First-principles data

Within r2SCAN, NbWMo4 (space group C2/m) is found to have a hyperbolic window width of 0.00 eV and a ⟨ε2^inter⟩ (800–2500 nm) of 28.
Within r2SCAN+rVV10, monoclinic C4H4CoN2O6V2 (space group C2/c) is found to have a principal EFG component Vzz at the Co site of -8.76 ×10²¹ V/m², a Co quadrupolar asymmetry parameter ηQ of 0.84, a Co quadrupolar coupling constant CQ (absolute value) of 88.9 MHz, a maximum cobalt nuclear quadrupole resonance (NQR) frequency of 17.6 MHz, a principal EFG component Vzz at the V site of -4.60 ×10²¹ V/m² and a V quadrupolar asymmetry parameter ηQ of 0.37.
Within r2SCAN, tetragonal Hf2 Ru1 Zr1 (space group P4/mmm) is found to have a resistivity–mean free path product along the worst axis of 15.2 ×10⁻¹⁶ Ω m².
RuCuZn4 (space group Cmmm) was studied in r2SCAN, where its density of electronic states at εF equals 0.35 per eV per atom.
Within r2SCAN, rhombohedral ordered Zr0.25Ti0.75Sb (space group R3) is found to have a wavelength at the reflectance minimum of 500 nm and a reflectance at the dip of 44 %.
Within r2SCAN, tetragonal Ba1 Sn2 Y1 (space group P4/mmm) is found to have a principal EFG component Vzz at the Ba site of -3.03 ×10²¹ V/m², a Ba quadrupolar asymmetry parameter ηQ of 0.00, a Ba quadrupolar coupling constant CQ (absolute value) of 17.3 MHz, a maximum barium nuclear quadrupole resonance (NQR) frequency of 8.65 MHz, a principal EFG component Vzz at the Y site of 7.03 ×10²¹ V/m² and an Y quadrupolar asymmetry parameter ηQ of 0.00.
Within r2SCAN, tetragonal As1 Pd8 Sc2 (space group P4/mmm) is found to have a B0 of 161 GPa.
Ba6EuCl2F12 (space group P-6) was studied in r2SCAN, where its computed smallest direct band-gap energy Eg,dir equals 1.27 eV.